DFT results

crystal  case  functional  remark  EB(Hf 4f7/2) (adsorbate-free surface E_vac = 0, calibrated to one experimental line) [eV]
hydroxylated m-HfO2(-111) with 2.3 terminal OH, 2.3 bridging OH and 2.3 H2O per nm²  surface Hf atom (bonded to 6 O, and to N of the adsorbate; 1.9 Å below the adsorbate-free surface's top heavy atom) beside intact adsorbed Hf(NMe2)4, adsorption density 0.76 nm⁻²  r2SCAN ΔSCF on r2SCAN+rVV10 geometries  its lab check passed, but had no case like this; its calibration, in a metal, may not carry over; at best metastable, as a reacted form is lower; a bond of the surface opens; less sure for a transition metal in a compound  20.92